HSE06+D3(BJ) run on MoTaS2Se2 (space group P-6m2) finished: calculated band gap = 0.00 eV